Computed values

compound  space group  system  method  median free path (heat carriers) [nm]  median speed (heat carriers) [km/s]  median lifetime (heat carriers) [ps]
ordered HgSn0.5Si0.5As2  I-4  evaluated at temperature T = 300 K  r²SCAN+rVV10  16  1.5  9.7